First-principles data

clean (10-10) facet of AlN, ordered monolayer of the carboxylic acid C8H8O2 (R-COOH → RCOO* + H*, R = benzyl, H* on a surface anion), coverage 3.24 molecules nm⁻², 1 per surface cell by r²SCAN+rVV10 on rev-vdW-DF2 geometries (remark: this kind of calculation missed its lab check; such changes were mostly too negative) => vacuum level shift ΔE_vac on coating, excluding band bending -1.35 eV
clean Al(111) single-crystal surface, ordered monolayer of the alcohol C18H38O (R-OH → RO* + ½ H2, R = octadecyl), coverage 4.84 molecules nm⁻², 1 per surface cell by r²SCAN+rVV10 on rev-vdW-DF2 geometries (remark: this kind of calculation missed its lab check; such changes were mostly too negative; a thicker slab binds a little more weakly) => work function shift ΔΦ on coating -1.77 eV
clean Pt(111) single-crystal surface, ordered monolayer of C6H6O (R-OH → RO* + ½ H2, R = phenyl), coverage 4.28 molecules nm⁻², 2 per surface cell by BEEF-vdW on rev-vdW-DF2 geometries (remark: this kind of calculation missed its lab check; such changes were mostly too negative) => work function shift ΔΦ on coating -1.25 eV
bare tetragonal W2N(001), of the β-Mo2N type, ordered monolayer of the thiol C12H26S (R-SH → RS* + ½ H2, R = dodecyl), coverage 3.64 molecules nm⁻², 2 per surface cell by optB88-vdW on rev-vdW-DF2 geometries (remark: this kind of calculation missed its lab check; such changes were mostly too negative; noisy by about 0.05 eV) => work function shift ΔΦ on coating -0.85 eV
adsorbate-free wurtzite-structure ZnO(10-10), ordered monolayer of the amine C6H7N (R-NH2 → RNH2*, R = phenyl), coverage 2.98 molecules nm⁻², 1 per surface cell by BEEF-vdW on rev-vdW-DF2 geometries (remark: this kind of calculation missed its lab check; such changes were mostly too negative) => vacuum level shift ΔE_vac on coating, excluding band bending -1.47 eV
clean Mo(110) single-crystal surface, ordered monolayer of the phosphonic acid C11H26NO3P (R-PO(OH)2 → RPO3H* + ½ H2, R = 11-aminoundecyl), coverage 3.58 molecules nm⁻², 1 per surface cell by r²SCAN+rVV10 on rev-vdW-DF2 geometries (remark: this kind of calculation missed its lab check; such changes were mostly too negative) => work function shift ΔΦ on coating -1.97 eV
clean Ir(111) single-crystal surface, ordered monolayer of the phosphonic acid C12H27O3P (R-PO(OH)2 → RPO3* + H2, R = dodecyl), coverage 3.93 molecules nm⁻², 1 per surface cell by BEEF-vdW on rev-vdW-DF2 geometries (remark: this kind of calculation missed its lab check; such changes were mostly too negative) => work function shift ΔΦ on coating -1.49 eV
4H-SiC(0001) with one OH on every top-layer Si atom, ordered monolayer of the aminosilane C14H16F17NSi (O-H* + R-SiMe2(NMe2) → O-SiMe2R* + HNMe2, R = 1H,1H,2H,2H-perfluorodecyl), coverage 2.44 molecules nm⁻², 1 per surface cell by r²SCAN+rVV10 on rev-vdW-DF2 geometries (remark: this kind of calculation missed its lab check; on the hexagonally stacked one of this polytype's two terraces; such changes were mostly too negative; the uncoated slab has two close forms, which differ in work function) => vacuum level shift ΔE_vac on coating, excluding band bending 0.50 eV
clean Au(111) single-crystal surface, ordered monolayer of the thiol C6H5F9S (R-SH → RS* + ½ H2, R = 1H,1H,2H,2H-perfluorohexyl), coverage 2.29 molecules nm⁻², 1 per surface cell by optB88-vdW on rev-vdW-DF2 geometries (remark: this kind of calculation missed its lab check; without the metal adatoms that real thiolates bind; such changes were mostly too negative; noisy by about 0.05 eV; without the herringbone reconstruction) => work function shift ΔΦ on coating -0.23 eV
Si(110) with every atop Si site capped by one H atom, ordered monolayer of the alkene C10H20 (Si-H* + R-CH=CH2 → Si-CH2CH2R*, R = octyl), coverage 3.19 molecules nm⁻², 2 per surface cell by rev-vdW-DF2 (remark: this kind of calculation missed its lab check; such changes were mostly too negative) => vacuum level shift ΔE_vac on coating, excluding band bending -0.54 eV
bare Ni(111), ordered monolayer of the phosphonic acid C12H24F3O3P (R-PO(OH)2 → RPO3H* + ½ H2, R = 12,12,12-trifluorododecyl), 4.81 molecules per nm², 1 per cell by rev-vdW-DF2 (remark: this kind of calculation missed its lab check; such changes were mostly too negative) => work function shift ΔΦ on coating 0.69 eV
bare tetragonal SrTiO3(001), SrO-ended, ordered monolayer of the amine C12H27N (R-NH2 → RNH2*, R = dodecyl), coverage 4.95 molecules nm⁻², 3 per surface cell by BEEF-vdW on rev-vdW-DF2 geometries (remark: this kind of calculation missed its lab check; such changes were mostly too negative) => vacuum level shift ΔE_vac on coating, excluding band bending -0.44 eV
clean (110) facet of NiAl, ordered monolayer of the thiol C7H8S (R-SH → RS* + ½ H2, R = benzyl), coverage 4.33 molecules nm⁻², 2 per surface cell by optB88-vdW on rev-vdW-DF2 geometries (remark: this kind of calculation missed its lab check; such changes were mostly too negative; noisy by about 0.05 eV) => work function shift ΔΦ on coating -1.33 eV
clean (110) facet of RuAl, ordered monolayer of the thiol C11H22S (R-SH → RS* + ½ H2, R = undec-10-enyl), coverage 3.19 molecules nm⁻², 2 per surface cell by r²SCAN+rVV10 on rev-vdW-DF2 geometries (remark: this kind of calculation missed its lab check; r2SCAN+rVV10's magnetism here may be an artefact; such changes were mostly too negative) => work function shift ΔΦ on coating -0.95 eV
clean Rh(111) single-crystal surface, ordered monolayer of the thiol C6H5F9S (R-SH → RS* + ½ H2, R = 1H,1H,2H,2H-perfluorohexyl), coverage 2.68 molecules nm⁻², 1 per surface cell by rev-vdW-DF2 (remark: this kind of calculation missed its lab check; such changes were mostly too negative) => work function shift ΔΦ on coating -0.31 eV
clean Cu(100) single-crystal surface, ordered monolayer of the carboxylic acid C8H8O2 (R-COOH → RCOO* + ½ H2, R = benzyl), coverage 4.51 molecules nm⁻², 2 per surface cell by optB88-vdW on rev-vdW-DF2 geometries (remark: this kind of calculation missed its lab check; such changes were mostly too negative; noisy by about 0.05 eV) => work function shift ΔΦ on coating -0.61 eV
bare β-Ga2O3(010), ordered monolayer of the thiol C10H5F17S (R-SH → RS* + H*, R = 1H,1H,2H,2H-perfluorodecyl, H* on a surface anion), 1.46 molecules per nm², 1 per cell by BEEF-vdW on rev-vdW-DF2 geometries (remark: this kind of calculation missed its lab check; such changes were mostly too negative) => vacuum level shift ΔE_vac on coating, excluding band bending -0.91 eV
clean Ag(111) single-crystal surface, ordered monolayer of the alkyne C20H38 (R-C≡CH → RCC* + ½ H2, R = octadecyl), coverage 3.97 molecules nm⁻², 2 per surface cell by BEEF-vdW on rev-vdW-DF2 geometries (remark: this kind of calculation missed its lab check; such changes were mostly too negative) => work function shift ΔΦ on coating -1.19 eV
unmodified ZrO2(001) in the monoclinic phase, ordered monolayer of the thiol C6H6S (R-SH → RS* + H*, R = phenyl, H* on a surface anion), coverage 3.73 molecules nm⁻², 1 per surface cell by optB88-vdW on rev-vdW-DF2 geometries (remark: this kind of calculation missed its lab check; such changes were mostly too negative; the surface may rebuild to a lower form) => vacuum level shift ΔE_vac on coating, excluding band bending -1.06 eV
clean Ta(110) single-crystal surface, ordered monolayer of the sulfonic acid C18H38O3S (R-SO3H → RSO3* + ½ H2, R = octadecyl), coverage 5.21 molecules nm⁻², 2 per surface cell by r²SCAN+rVV10 on rev-vdW-DF2 geometries (remark: this kind of calculation missed its lab check; such changes were mostly too negative) => work function shift ΔΦ on coating -3.32 eV
bare rutile TiO2(110), ordered monolayer of the amine C6H7N (R-NH2 → RNH2*, R = phenyl), 5.23 molecules per nm², 2 per cell by rev-vdW-DF2 (remark: this kind of calculation missed its lab check; sensitive to the slab's thickness; such changes were mostly too negative; not every molecule is bonded to the surface) => vacuum level shift ΔE_vac on coating, excluding band bending -0.63 eV
clean Nb(110) single-crystal surface, ordered monolayer of the thiol C6H6S (R-SH → RS* + ½ H2, R = phenyl), coverage 3.72 molecules nm⁻², 2 per surface cell by r²SCAN+rVV10 on rev-vdW-DF2 geometries (remark: this kind of calculation missed its lab check; such changes were mostly too negative; a ring has leant over, and binds through its carbons) => work function shift ΔΦ on coating -1.75 eV
surface-hydroxylated alpha-Al2O3(0001) with bridged OH groups at an areal density of 15.3 nm⁻², ordered monolayer of the aminosilane C10H16F9NSi (O-H* + R-SiMe2(NMe2) → O-SiMe2R* + HNMe2, R = 1H,1H,2H,2H-perfluorohexyl), coverage 3.41 molecules nm⁻², 2 per surface cell by optB88-vdW on rev-vdW-DF2 geometries (remark: this kind of calculation missed its lab check; such changes were mostly too negative) => vacuum level shift ΔE_vac on coating, excluding band bending 2.37 eV
clean Co(0001) single-crystal surface, ordered monolayer of the phosphonic acid C10H6F17O3P (R-PO(OH)2 → RPO3* + H2, R = 1H,1H,2H,2H-perfluorodecyl), coverage 3.81 molecules nm⁻², 2 per surface cell by BEEF-vdW on rev-vdW-DF2 geometries (remark: this kind of calculation missed its lab check; such changes were mostly too negative) => work function shift ΔΦ on coating 0.99 eV
hydroxylated monoclinic HfO2(-111), with 2.3 terminal OH and 2.3 bridging OH per nm², ordered monolayer of the aminosilane C12H29NSi (O-H* + R-SiMe2(NMe2) → O-SiMe2R* + HNMe2, R = octyl), 2.29 molecules per nm², 1 per cell by r²SCAN+rVV10 on rev-vdW-DF2 geometries (remark: this kind of calculation missed its lab check; such changes were mostly too negative) => vacuum level shift ΔE_vac on coating, excluding band bending -0.34 eV
bare hexagonal La2O3(0001), ordered monolayer of the carboxylic acid C9H18O2 (R-COOH → RCOO* + H*, R = octyl, H* on a surface anion), 4.99 molecules per nm², 2 per cell by r²SCAN+rVV10 on rev-vdW-DF2 geometries (remark: this kind of calculation missed its lab check; such changes were mostly too negative; includes a rearrangement of the surface) => vacuum level shift ΔE_vac on coating, excluding band bending -0.45 eV
clean Pd(111) single-crystal surface, ordered monolayer of the thiol C6H6S (R-SH → RS* + ½ H2, R = phenyl), coverage 4.36 molecules nm⁻², 2 per surface cell by rev-vdW-DF2 (remark: this kind of calculation missed its lab check; r2SCAN+rVV10's magnetism here may be an artefact; such changes were mostly too negative) => work function shift ΔΦ on coating -1.87 eV
clean Ti(0001) single-crystal surface, ordered monolayer of the amine C18H39N (R-NH2 → RNH2*, R = octadecyl), coverage 3.85 molecules nm⁻², 2 per surface cell by BEEF-vdW on rev-vdW-DF2 geometries (remark: this kind of calculation missed its lab check; r2SCAN+rVV10's magnetism here may be an artefact; such changes were mostly too negative; without spin, though the layer may be magnetic) => work function shift ΔΦ on coating -2.38 eV
clean rutile SnO2(110) slab, ordered monolayer of the sulfonic acid C10H5F17O3S (R-SO3H → RSO3* + H*, R = 1H,1H,2H,2H-perfluorodecyl, H* on a surface anion), coverage 3.11 molecules nm⁻², 2 per surface cell by r²SCAN+rVV10 on rev-vdW-DF2 geometries (remark: this kind of calculation missed its lab check; sensitive to the slab's thickness; such changes were mostly too negative) => vacuum level shift ΔE_vac on coating, excluding band bending 0.07 eV
bare WC(0001), ending in W, ordered monolayer of the phosphonic acid C4H11O3P (R-PO(OH)2 → RPO3H* + ½ H2, R = butyl), coverage 3.42 molecules nm⁻², 1 per surface cell by optB88-vdW on rev-vdW-DF2 geometries (remark: this kind of calculation missed its lab check; such changes were mostly too negative; noisy by about 0.05 eV) => work function shift ΔΦ on coating -2.56 eV
clean Re(0001) single-crystal surface, ordered monolayer of the phosphonic acid C8H19O3P (R-PO(OH)2 → RPO3H* + ½ H2, R = octyl), coverage 3.81 molecules nm⁻², 1 per surface cell by r²SCAN+rVV10 on rev-vdW-DF2 geometries (remark: this kind of calculation missed its lab check; such changes were mostly too negative) => work function shift ΔΦ on coating -2.49 eV
clean (100) facet of TiN, ordered monolayer of the alcohol C10H5F17O (R-OH → RO* + ½ H2, R = 1H,1H,2H,2H-perfluorodecyl), coverage 2.8 molecules nm⁻², 1 per surface cell by BEEF-vdW on rev-vdW-DF2 geometries (remark: this kind of calculation missed its lab check; such changes were mostly too negative) => work function shift ΔΦ on coating 0.92 eV